DFT results

- ScAg4 on InGaAs2(110): r²SCAN interface energy 0.14 J/m²
- hexagonal InN(11-20) grown on trigonal BaMg2P2(10-11): r2SCAN+rVV10 work of separation 1.39 J/m², shortest distance across 2.00 Å, interface dipole 1.57 eV
- Fd-3m PrPt2(111) on R-3c IrF3(01-12): r2SCAN+rVV10 shortest distance across 2.37 Å, interface dipole -3.96 eV
- monoclinic NbAs2(10-1) grown on rock-salt NdSb(100): r2SCAN+rVV10 work of separation 0.93 J/m², shortest distance across 2.88 Å, contact potential 1.05 eV
- 2D heterostructure MoTeS/WSeTe: HSE06 with r2SCAN's spin-orbit shift (remark: unreliable, as it has next to no gap) computed lower sheet's gap 1.493 eV, computed upper sheet's gap 1.490 eV
- Rh3Ir on amorphous ZrO2: r²SCAN (remark: a learned potential made the glass) work function of the parted electrode 4.784 eV, unrelaxed work of separation 1.774 J/m²
- Immm Nb3B4(001) on P4/nmm LaSF(001): r2SCAN+rVV10 (remark: this method failed a lab check: work of separation) work of separation 1.96 J/m²
- scheelite-type CaZnF4(001) on tetragonal TlAlF4(001): r2SCAN+rVV10 with HSE06 band edges valence offset (film less substrate) -3.26 eV, conduction offset (film less substrate) -0.70 eV
- antifluorite Rh2P(110)/orthorhombic CaZrO3(100) contact: r2SCAN+rVV10 with HSE06 band edges (remark: this method failed a lab check: a barrier's change between two metals on one substrate) electron barrier 2.36 eV, hole barrier 3.27 eV
- β-AlGaO3/β-Al0.5Ga1.5O3 on β-Al0.5Ga1.5O3(010): a dielectric-dependent hybrid with spin–orbit coupling electron barrier from the first layer into the second -0.616 eV, computed first layer's gap 6.261 eV, computed second layer's gap 5.583 eV
- NiAl(110) deposited on Ta3N5(011): r2SCAN+rVV10 spacing 1.05 Å
- Pm-3m TmIn3(110) on Pnma CaSnO3(100): r2SCAN+rVV10 with HSE06 band edges (remark: this method failed a lab check: a barrier's change between two metals on one substrate; 4f levels left out) electron barrier 0.08 eV, hole barrier 4.13 eV